Relaxed structures from a DFT study of P substituting for Al at the coincidence interface of Al3Sc(111) with N-terminated WC-type TaN(0001)

They can include metastable forms and reference structures, such as a clean host or a free molecule. Learned potentials proposed many of the starting structures, and made any amorphous part.

A periodic cell (Al53N48PSc18Ta36), relaxed in r2SCAN with the first 36 atoms held:
156
Lattice="8.6688 5.0049 0 -8.6688 5.0049 0 -2.8896 1.6683 22.9648" pbc="T T T"
Ta -2.89 1.668 19.296
Ta -7.229 4.173 19.303
Ta -4.33 4.173 19.303
Ta -1.45 4.173 19.303
Ta 1.45 4.173 19.303
Ta -8.669 6.667 19.303
Ta -5.779 6.673 19.296
Ta -2.89 6.667 19.303
Ta 0 6.673 19.296
Ta 2.89 6.667 19.303
Ta -4.339 9.178 19.303
Ta -1.44 9.178 19.303
N -5.779 3.336 20.667
N -2.89 3.285 20.737
N 0 3.336 20.667
N -10.158 5.864 20.737
N -7.18 5.864 20.737
N -4.378 5.864 20.737
N -1.401 5.864 20.737
N 1.401 5.864 20.737
N 4.379 5.864 20.737
N -5.779 8.29 20.737
N -2.89 8.341 20.667
N 0 8.29 20.737
Al -4.363 2.518 21.874
Al -1.417 2.518 21.874
Al -5.779 4.972 21.874
Al 0 4.972 21.874
Al -7.252 7.523 21.874
Al -4.307 7.523 21.874
Al -1.473 7.523 21.874
Al 1.473 7.523 21.874
Al -2.89 9.977 21.874
Sc -8.669 5.004 22.115
Sc -2.89 5.004 22.115
Sc 2.89 5.004 22.115
Sc -5.798 6.684 1.314
Sc -0.02 6.687 1.316
Sc 5.756 6.683 1.317
Al -0.021 1.661 1.443
Al -7.269 4.199 1.428
Al -4.335 4.193 1.436
Al -1.488 4.195 1.431
Al 1.439 4.192 1.445
Al 4.288 4.196 1.429
Al -2.909 6.66 1.434
Al 2.867 6.654 1.432
Al -1.44 9.206 1.431
Al -1.47 2.522 3.779
Al 1.409 2.522 3.789
Sc -8.699 5.022 3.779
Al -5.817 5.039 3.766
Sc -2.929 5.026 3.763
Al -0.031 5.016 3.779
Sc 2.86 5.021 3.778
Al 5.75 5.035 3.77
Al -4.381 7.522 3.764
Al -1.466 7.52 3.764
Al 1.406 7.515 3.769
Al 4.311 7.517 3.765
Al -1.476 0.87 6.137
Al -2.964 3.347 6.073
Al 2.846 3.348 6.125
Al 1.399 5.847 6.137
Al -7.256 5.872 6.125
Al -4.38 5.866 6.12
Al -1.489 5.897 6.074
Al 4.308 5.856 6.137
Al -0.029 8.358 6.139
Sc -2.915 8.365 6.177
Sc 2.857 8.354 6.177
Sc -0.106 3.398 6.323
Sc -2.852 1.786 8.482
Al -4.437 4.186 8.517
Al 4.344 4.21 8.522
Sc -0.083 6.582 8.481
Sc -5.802 6.687 8.49
Al 2.87 6.691 8.532
Al -2.951 6.753 8.515
Al -1.472 9.185 8.536
Al 1.417 9.15 8.524
Al 0.016 1.638 8.557
Al 1.482 4.173 8.558
P -1.433 4.166 8.686
Sc -2.862 4.99 10.71
Sc 2.899 5.008 10.777
Sc 0.004 10.002 10.778
Al -1.473 2.439 10.944
Al -4.29 2.481 10.92
Al 1.489 2.478 10.917
Al 5.786 5.043 10.906
Al -5.77 5.054 10.924
Al 0.041 5.062 10.945
Al -4.372 7.476 10.925
Al -1.404 7.482 10.919
Al 1.417 7.486 10.906
N -5.77 3.337 12.013
N 0.001 3.337 11.991
N -2.884 8.335 12.013
N -2.874 3.302 12.099
N -4.349 5.848 12.091
N -1.405 5.844 12.098
N -7.187 5.854 12.109
N 1.428 5.862 12.114
N 4.378 5.858 12.106
N -5.773 8.304 12.109
N 0.006 8.296 12.105
N -1.473 10.849 12.115
Ta -2.883 1.666 13.521
Ta -7.22 4.169 13.498
Ta -4.323 4.171 13.493
Ta -1.442 4.17 13.495
Ta 1.455 4.169 13.499
Ta -8.662 6.666 13.499
Ta -5.772 6.67 13.518
Ta -2.884 6.664 13.493
Ta 0.006 6.67 13.52
Ta 2.898 6.67 13.5
Ta -4.33 9.174 13.498
Ta -1.438 9.171 13.5
N -5.773 3.335 14.949
N 0.004 3.334 14.948
N -2.885 8.337 14.949
N -2.884 3.34 14.956
N -10.104 5.833 14.958
N -7.223 5.834 14.957
N -4.325 5.834 14.954
N -1.445 5.833 14.956
N 1.455 5.834 14.958
N 4.335 5.834 14.958
N -5.774 8.344 14.957
N 0.005 8.344 14.958
Ta -2.886 1.666 16.406
Ta -7.22 4.168 16.401
Ta -4.331 4.169 16.4
Ta -1.441 4.168 16.401
Ta 1.448 4.168 16.401
Ta -8.666 6.672 16.401
Ta -5.776 6.671 16.405
Ta -2.886 6.671 16.4
Ta 0.003 6.671 16.406
Ta 2.893 6.672 16.401
Ta -4.331 9.173 16.401
Ta -1.442 9.173 16.401
N -5.777 3.336 17.845
N -2.888 3.339 17.849
N 0.002 3.335 17.845
N -10.109 5.836 17.85
N -7.225 5.836 17.85
N -4.33 5.836 17.849
N -1.446 5.836 17.85
N 1.449 5.836 17.85
N 4.334 5.836 17.85
N -5.777 8.343 17.85
N -2.888 8.34 17.845
N 0.002 8.343 17.85

A periodic cell (Al53N48PSc18Ta36), relaxed in r2SCAN with the first 36 atoms held:
156
Lattice="8.6688 5.0049 0 -8.6688 5.0049 0 -2.8896 1.6683 22.9648" pbc="T T T"
Ta -2.89 1.668 19.296
Ta -7.229 4.173 19.303
Ta -4.33 4.173 19.303
Ta -1.45 4.173 19.303
Ta 1.45 4.173 19.303
Ta -8.669 6.667 19.303
Ta -5.779 6.673 19.296
Ta -2.89 6.667 19.303
Ta 0 6.673 19.296
Ta 2.89 6.667 19.303
Ta -4.339 9.178 19.303
Ta -1.44 9.178 19.303
N -5.779 3.336 20.667
N -2.89 3.285 20.737
N 0 3.336 20.667
N -10.158 5.864 20.737
N -7.18 5.864 20.737
N -4.378 5.864 20.737
N -1.401 5.864 20.737
N 1.401 5.864 20.737
N 4.379 5.864 20.737
N -5.779 8.29 20.737
N -2.89 8.341 20.667
N 0 8.29 20.737
Al -4.363 2.518 21.874
Al -1.417 2.518 21.874
Al -5.779 4.972 21.874
Al 0 4.972 21.874
Al -7.252 7.523 21.874
Al -4.307 7.523 21.874
Al -1.473 7.523 21.874
Al 1.473 7.523 21.874
Al -2.89 9.977 21.874
Sc -8.669 5.004 22.115
Sc -2.89 5.004 22.115
Sc 2.89 5.004 22.115
Sc -5.777 6.671 1.303
Sc 0.004 6.673 1.307
Sc 5.78 6.669 1.308
Al 0.001 1.631 1.41
Al -7.249 4.184 1.413
Al -4.312 4.18 1.42
Al -1.476 4.189 1.404
Al 1.475 4.187 1.411
Al 4.31 4.187 1.411
Al -2.885 6.645 1.416
Al 2.895 6.648 1.42
Al -1.42 9.185 1.418
Al -1.458 2.49 3.716
Al 1.463 2.491 3.717
Al -5.769 4.996 3.727
Sc -2.881 4.999 3.745
Al 0.003 5.021 3.718
Sc 2.894 5.003 3.744
Al 5.779 5.002 3.74
Al -4.322 7.5 3.726
Al 1.447 7.509 3.737
Al 4.349 7.496 3.749
Sc 0.001 10.006 3.744
Al -1.427 7.497 3.751
Sc -0.02 3.348 6.047
Al -2.89 3.324 6.104
Al 2.898 3.326 6.059
Al -7.213 5.835 6.059
Al -4.321 5.829 6.062
Al -1.434 5.844 6.101
Al 4.335 5.828 6.117
Al 7.191 5.844 6.055
Al 1.423 5.865 6.054
Al 0.009 8.344 6.115
Sc -5.769 3.33 6.153
Sc -2.879 8.337 6.152
Al -0.003 1.614 8.291
Al 1.489 4.198 8.297
Sc -5.701 6.628 8.364
Sc -2.869 1.663 8.481
Al -4.31 4.14 8.488
Al -1.385 4.136 8.528
Al 4.39 4.158 8.511
Al -2.852 6.669 8.489
Sc 0.014 6.654 8.482
Al 2.905 6.656 8.534
Al 1.484 9.132 8.511
Al -1.42 9.17 8.532
P 1.385 2.532 10.025
Sc 2.797 4.856 10.779
Sc -2.906 5.016 10.764
Sc -8.586 5.163 10.778
Al 5.789 5.081 10.939
Al 4.37 7.444 10.937
Al -1.369 7.511 10.937
Al 1.383 7.462 10.938
Al -1.44 2.559 10.981
Al -5.821 5.035 10.998
Al -0.045 4.975 10.98
Al -4.381 7.531 10.998
N 2.888 8.312 11.993
N -2.864 8.359 11.994
N -2.911 3.312 12.107
N 1.402 5.833 12.095
N 4.351 5.842 12.087
N -10.129 5.882 12.095
N -4.389 5.872 12.078
N -1.433 5.871 12.107
N 0.007 8.327 12.088
N -0.114 3.404 12.172
N -7.174 5.772 12.205
N -5.696 8.332 12.204
Ta -2.889 1.672 13.522
Ta -4.341 4.171 13.502
Ta -1.478 4.191 13.541
Ta 1.444 4.153 13.487
Ta -8.653 6.685 13.488
Ta -5.788 6.679 13.516
Ta -2.892 6.68 13.502
Ta -0.002 6.672 13.522
Ta 2.889 6.656 13.498
Ta -4.315 9.188 13.524
Ta -1.429 9.186 13.499
Ta 1.444 9.154 13.524
N -2.902 3.338 14.975
N -0.006 3.341 14.963
N -10.105 5.841 14.962
N -7.227 5.833 14.969
N -4.332 5.838 14.966
N -1.452 5.85 14.975
N 1.448 5.832 14.962
N 4.33 5.842 14.969
N -5.774 8.348 14.968
N -2.881 8.343 14.964
N -0.004 8.345 14.97
N 2.893 8.333 14.964
Ta -2.89 1.669 16.409
Ta -4.337 4.171 16.405
Ta -1.448 4.173 16.412
Ta 1.444 4.17 16.401
Ta -8.669 6.674 16.401
Ta -5.779 6.673 16.407
Ta -2.891 6.676 16.405
Ta 0 6.673 16.409
Ta 2.889 6.672 16.404
Ta -4.332 9.177 16.408
Ta -1.444 9.178 16.404
Ta 1.445 9.174 16.408
N 0 3.336 17.849
N -2.892 3.339 17.856
N -10.111 5.838 17.854
N -7.227 5.837 17.854
N -4.332 5.838 17.855
N -1.448 5.839 17.856
N 1.447 5.836 17.854
N 4.332 5.838 17.855
N -5.779 8.345 17.854
N -2.888 8.342 17.85
N -0.001 8.344 17.855
N 2.89 8.34 17.85

A slab (Al53N48PSc18Ta36), relaxed in r2SCAN with the first 36 atoms held:
156
Lattice="8.6688 5.0049 0 -8.6688 5.0049 0 0 0 34.59" pbc="T T F"
Ta 0 1.662 13.432
Ta -7.229 4.173 13.432
Ta -4.33 4.173 13.432
Ta -1.45 4.173 13.432
Ta 1.45 4.173 13.432
Ta 4.33 4.173 13.432
Ta 7.229 4.173 13.432
Ta -5.779 6.672 13.426
Ta -2.89 6.667 13.432
Ta 0 6.672 13.426
Ta 2.89 6.667 13.432
Ta 5.779 6.672 13.426
N -5.779 3.336 14.796
N 0 3.336 14.796
N 5.779 3.336 14.796
N -1.489 0.859 14.867
N 1.489 0.859 14.867
N -2.89 3.285 14.867
N 2.89 3.285 14.867
N -4.378 5.864 14.867
N -1.401 5.864 14.867
N 1.401 5.864 14.867
N 4.379 5.864 14.867
N 0 8.29 14.867
Al -4.363 2.518 16.003
Al -1.417 2.518 16.003
Al 1.417 2.518 16.003
Al 4.362 2.518 16.003
Al -5.779 4.972 16.003
Al 0 4.972 16.003
Al 5.779 4.972 16.003
Al -1.473 7.523 16.003
Al 1.473 7.523 16.003
Sc 0 -0.001 16.244
Sc -2.89 5.004 16.244
Sc 2.89 5.004 16.244
N -1.448 0.842 6.5
N 1.441 0.842 6.5
N -5.783 3.344 6.499
N -2.893 3.344 6.5
N -0.003 3.344 6.499
N 2.886 3.344 6.5
N 5.776 3.344 6.499
N -4.338 5.847 6.5
N -1.448 5.847 6.5
N 1.441 5.847 6.5
N 4.331 5.847 6.5
N -0.004 8.349 6.5
Ta 0.001 1.667 7.558
Ta -7.223 4.169 7.558
Ta -4.333 4.169 7.558
Ta -1.444 4.169 7.558
Ta 1.446 4.169 7.558
Ta 4.335 4.169 7.558
Ta -5.778 6.672 7.559
Ta -2.889 6.672 7.558
Ta 0.001 6.672 7.559
Ta 2.891 6.672 7.558
Ta 5.78 6.672 7.559
Ta -1.444 9.174 7.558
N -2.889 3.334 9.135
N 0.001 3.334 9.134
N 2.891 3.335 9.135
N -7.223 5.837 9.135
N -4.333 5.837 9.135
N -1.444 5.837 9.135
N 1.446 5.837 9.135
N 4.335 5.837 9.135
N 7.225 5.837 9.135
N -2.889 8.339 9.134
N 0.001 8.339 9.135
N 2.891 8.339 9.134
Ta -2.89 1.667 10.535
Ta 0 1.668 10.534
Ta 2.89 1.668 10.535
Ta -7.224 4.17 10.534
Ta -4.335 4.17 10.534
Ta -1.445 4.17 10.534
Ta 1.445 4.17 10.534
Ta 4.335 4.17 10.534
Ta 7.224 4.17 10.534
Ta -2.89 6.673 10.534
Ta 0 6.672 10.535
Ta 2.89 6.673 10.534
N -1.442 0.832 11.995
N -5.779 3.336 11.99
N -2.889 3.338 11.995
N 0 3.336 11.99
N 2.89 3.338 11.995
N -7.226 5.837 11.995
N -4.332 5.837 11.995
N -1.447 5.837 11.995
N 1.448 5.837 11.995
N 4.332 5.837 11.995
N -2.889 8.341 11.99
N 0 8.343 11.995
Sc 0.001 3.334 18.419
Sc -2.889 8.338 18.416
Sc 2.891 8.34 18.416
Al -1.467 0.847 18.53
Al 1.47 0.849 18.529
Al -2.889 3.303 18.524
Al 2.889 3.302 18.526
Al -4.356 5.852 18.532
Al -1.419 5.853 18.526
Al 1.422 5.852 18.529
Al 4.36 5.854 18.527
Al 0 8.307 18.523
Sc -2.888 1.669 20.865
Al -0.001 1.679 20.871
Sc 2.886 1.67 20.874
Al -4.342 4.167 20.86
Al -1.438 4.166 20.862
Al 1.436 4.166 20.869
Al 4.337 4.17 20.86
Al 7.217 4.168 20.86
Al -2.89 6.683 20.862
Sc 0 6.672 20.865
Al 2.889 6.681 20.861
Al 1.446 9.172 20.86
Al -1.43 2.511 23.24
Al 4.337 2.512 23.232
Sc -8.668 5.005 23.238
Al -5.786 5.002 23.235
Sc -2.895 5.01 23.232
Al 0.002 4.991 23.243
Sc 2.891 5.007 23.237
Al 5.782 5.009 23.236
Al -1.45 7.516 23.221
Al 1.445 7.505 23.234
Al 4.326 7.508 23.221
Al 1.428 2.513 23.261
Al -1.415 0.819 25.635
Sc -5.779 3.337 25.56
Sc 5.783 3.342 25.56
Al -2.921 3.378 25.567
Al 2.9 3.38 25.642
Al -7.255 5.817 25.644
Al -4.336 5.844 25.613
Al 1.476 5.828 25.636
Al -1.495 5.852 25.575
Sc -0.031 3.358 25.669
Al 4.321 5.833 25.654
Al 0.001 8.367 25.654
P -1.586 4.257 27.846
Sc 2.889 1.678 27.927
Sc -2.799 1.799 27.907
Sc -0.058 6.545 27.91
Al -4.331 4.238 28.045
Al -2.938 6.652 28.049
Al 0.076 1.552 28.084
Al 1.594 4.176 28.09
Al 4.364 4.239 28.088
Al 2.92 6.684 28.117
Al 1.404 9.129 28.091
Al -1.43 9.158 28.122

A slab (Al53N48PSc18Ta36), relaxed in r2SCAN with the first 36 atoms held:
156
Lattice="8.6688 5.0049 0 -8.6688 5.0049 0 0 0 34.59" pbc="T T F"
Ta 0 1.662 13.432
Ta -7.229 4.173 13.432
Ta -4.33 4.173 13.432
Ta -1.45 4.173 13.432
Ta 1.45 4.173 13.432
Ta 4.33 4.173 13.432
Ta 7.229 4.173 13.432
Ta -5.779 6.672 13.426
Ta -2.89 6.667 13.432
Ta 0 6.672 13.426
Ta 2.89 6.667 13.432
Ta 5.779 6.672 13.426
N -5.779 3.336 14.796
N 0 3.336 14.796
N 5.779 3.336 14.796
N -1.489 0.859 14.867
N 1.489 0.859 14.867
N -2.89 3.285 14.867
N 2.89 3.285 14.867
N -4.378 5.864 14.867
N -1.401 5.864 14.867
N 1.401 5.864 14.867
N 4.379 5.864 14.867
N 0 8.29 14.867
Al -4.363 2.518 16.003
Al -1.417 2.518 16.003
Al 1.417 2.518 16.003
Al 4.362 2.518 16.003
Al -5.779 4.972 16.003
Al 0 4.972 16.003
Al 5.779 4.972 16.003
Al -1.473 7.523 16.003
Al 1.473 7.523 16.003
Sc 0 -0.001 16.244
Sc -2.89 5.004 16.244
Sc 2.89 5.004 16.244
N -1.448 0.842 6.501
N 1.442 0.842 6.501
N -5.783 3.344 6.5
N -2.893 3.344 6.501
N -0.004 3.344 6.5
N 2.886 3.344 6.501
N 5.776 3.344 6.5
N -4.338 5.847 6.501
N -1.448 5.847 6.501
N 1.441 5.847 6.501
N 4.331 5.847 6.501
N -0.004 8.349 6.501
Ta -2.889 1.667 7.56
Ta 0.001 1.667 7.559
Ta -4.333 4.169 7.558
Ta -1.444 4.169 7.559
Ta 1.446 4.169 7.559
Ta 4.335 4.169 7.558
Ta -5.778 6.672 7.56
Ta -2.889 6.672 7.559
Ta 0.001 6.672 7.56
Ta 2.891 6.672 7.559
Ta -1.444 9.174 7.559
Ta 1.446 9.174 7.559
N -2.889 3.334 9.136
N 0.001 3.334 9.135
N 2.891 3.334 9.136
N -7.223 5.837 9.136
N -4.333 5.837 9.136
N -1.444 5.837 9.136
N 1.446 5.837 9.136
N 4.335 5.837 9.136
N 7.225 5.837 9.136
N -2.888 8.339 9.135
N 0.001 8.339 9.135
N 2.891 8.339 9.135
Ta -2.89 1.667 10.535
Ta 0 1.668 10.535
Ta 2.89 1.667 10.535
Ta -7.224 4.17 10.535
Ta -4.334 4.17 10.535
Ta -1.445 4.17 10.535
Ta 1.445 4.17 10.535
Ta 4.335 4.17 10.535
Ta 7.224 4.17 10.535
Ta -2.889 6.673 10.535
Ta 0 6.672 10.535
Ta 2.89 6.673 10.535
N -1.442 0.832 11.996
N -5.779 3.336 11.991
N -2.889 3.338 11.996
N 0 3.336 11.991
N 2.89 3.338 11.996
N -7.226 5.837 11.996
N -4.332 5.837 11.996
N -1.447 5.837 11.996
N 1.448 5.837 11.996
N 4.332 5.837 11.996
N -2.889 8.341 11.991
N 0 8.343 11.996
Sc 0.001 3.337 18.416
Sc 5.782 3.339 18.414
Sc 2.889 8.338 18.414
Al 1.472 0.849 18.524
Al -1.467 0.851 18.53
Al -2.891 3.311 18.53
Al 2.892 3.305 18.522
Al -4.355 5.853 18.531
Al -1.426 5.854 18.533
Al 1.421 5.853 18.53
Al 4.364 5.859 18.523
Al -0.002 8.305 18.521
Sc -2.887 1.671 20.87
Al -0.005 1.684 20.861
Sc 2.886 1.673 20.86
Al -4.331 4.173 20.869
Al -1.452 4.176 20.885
Al 1.431 4.17 20.859
Al 4.342 4.17 20.853
Al -2.888 6.673 20.87
Sc 0.001 6.674 20.87
Al 2.893 6.694 20.868
Al -1.458 9.165 20.865
Al 1.45 9.171 20.854
Al -4.33 2.513 23.239
Al -1.441 2.508 23.235
Al 1.435 2.51 23.219
Al 4.326 2.532 23.18
Al -5.807 5.003 23.182
Al -0.001 5.006 23.241
Sc 2.895 5.019 23.224
Al 5.781 4.995 23.249
Al -1.449 7.502 23.24
Al 1.459 7.515 23.243
Sc -0.006 10.004 23.223
Sc -2.929 5.031 23.344
Al 1.344 0.816 25.584
Sc 0.024 3.327 25.567
Al 2.862 3.44 25.58
Sc -5.689 3.462 25.574
P -4.224 5.779 25.596
Al 4.336 5.832 25.645
Al 7.236 5.776 25.642
Al 1.508 5.867 25.644
Sc -2.954 8.206 25.573
Al 0.008 8.351 25.642
Al -2.825 3.318 25.683
Al -1.39 5.797 25.689
Sc -5.641 6.604 27.672
Sc 5.828 6.642 27.949
Al 4.351 4.146 28.041
Al -7.19 4.183 28.045
Sc 0.06 6.661 27.95
Al 0.069 1.604 28.065
Al -1.381 4.144 28.144
Al 1.543 4.158 28.073
Al 2.945 6.65 28.095
Al -1.39 9.152 28.102
Al -4.225 4.124 28.188
Al -2.786 6.616 28.186
